DFT results

low-density amorphous InGaZnO4 (5.24 g/cm³), O atom (of a hydroxyl; neighbours Ga at 1.88 Å (which has 4 O), In at 2.15 Å (5 O); H at 0.993 Å; 0.99 Å from the defect) at an O vacancy holding two H (charge +2; as one H on metal and a hydroxyl; the missing O was bonded to 2 In and 2 Zn; nearest metals Zn at 1.9 Å, Zn at 2.0 Å, In at 2.3 Å, In at 2.7 Å and Ga at 3.5 Å) by r²SCAN (remark: such values missed their lab check; a learned potential made the glass) => ¹⁷O C_Q 5.96 MHz, quadrupole asymmetry parameter η 0.77
amorphous 10:1:1 indium-gallium-zinc oxide, O atom (bonded to 2 In, 1 Ga and 1 Zn; 3.04 Å from the defect) at interstitial H (charge +1; as a hydroxyl; nearest metals Zn at 2.2 Å, In at 2.5 Å, In at 2.6 Å, In at 2.7 Å and In at 2.9 Å) by r²SCAN (remark: such values missed their lab check; a learned potential made the glass) => ¹⁷O C_Q -2.45 MHz, quadrupole asymmetry parameter η 0.86
amorphous In-Ga-Zn oxide (In:Ga:Zn = 3:1:2), O atom (bonded to 1 In, 1 Ga and 1 Zn; 3.59 Å from the defect) at interstitial H (charge +1; as a hydroxyl; nearest metals Zn at 2.4 Å, In at 2.7 Å, In at 2.7 Å, In at 2.7 Å and Ga at 3.4 Å) by r²SCAN (remark: such values missed their lab check; a learned potential made the glass) => ¹⁷O C_Q 5.13 MHz, quadrupole asymmetry parameter η 0.27
amorphous In-Ga-Zn oxide (In:Ga:Zn = 3:1:1), O atom (bonded to 4 In; 2.69 Å from the defect) at an O vacancy (charge 0; the missing O was bonded to 2 In and 1 Zn; nearest metals In at 1.7 Å, Zn at 1.8 Å, In at 1.9 Å, In at 3.3 Å and Zn at 3.3 Å) by r²SCAN (remark: such values missed their lab check; a learned potential made the glass; it may ionize in a larger cell; includes a lasting rearrangement of the glass) => ¹⁷O C_Q 2.39 MHz, quadrupole asymmetry parameter η 0.39
amorphous 4:1:1 indium-gallium-zinc oxide, O atom (bonded to 3 In and 1 Ga; 3.85 Å from the defect) at interstitial H (charge -1; as H on metal; nearest metals In at 1.7 Å, In at 2.1 Å, In at 3.1 Å, Ga at 3.2 Å and Ga at 3.4 Å) by LAK on r²SCAN geometries (remark: such values missed their lab check; a learned potential made the glass; usually not the lowest form at this charge) => ¹⁷O C_Q 2.40 MHz